[CAM-B3LYP] CaSiPAs [I212121]: calculated minimum direct energy gap = 4.843 eV
[PET-MAD-S 1.6 (machine-learned potential)] MgSiPAs [I212121]: formation enthalpy = -0.46 eV atom⁻¹
[r²SCAN] GeHfO8Sn2 [Immm, No. 71]: lowest q = 0 optical phonon frequency ν_opt (minus sign if imaginary) = 76.73 cm^-1, lattice thermal conductivity at room temperature, averaged over x, y and z = 15.47 W/(m K), isotopically pure lattice thermal conductivity κ_pure at room temperature, averaged over x, y and z = 15.75 W/(m K)
[rMS-RPBEl] CMo4N2Si [Pmm2, No. 25]: volume = 11.4 Å³/atom
[AM05] BiO6Sr2Y [C2/m, No. 12]: m_e* = 0.51 m_e
[r²SCAN] Cs3MoNaO8W [P3m1, No. 156]: total (electronic + ionic) dielectric constant = 8.5
[GGA-PBEsol] BeCd2S3 [I-4m2, No. 119]: bulk modulus K = 71 GPa
[HSE] Al3AuSi2Y3 [P-62m, No. 189]: bulk modulus K = 93 GPa
[HISS] As4Ba3Cu2Mg2 [P-3m1, No. 164]: m_e* = 0.70 m_e
[PBEsol+D3(BJ)] Br3CsIn [Fm-3m, No. 225] (remark: doubtful: it includes the strain energy of another functional's geometry): formation enthalpy = -1.47 eV atom⁻¹
[SCAN] Al2CuZr [P4/mmm, No. 123]: DOS near E_F (about ±0.2 eV) = 0.380 states/eV per atom, average electron speed at the Fermi level = 5.699 10⁵ m/s
[GGA-PBEsol] Ag2HgS4Si [I-42m, No. 121]: bulk modulus K = 68 GPa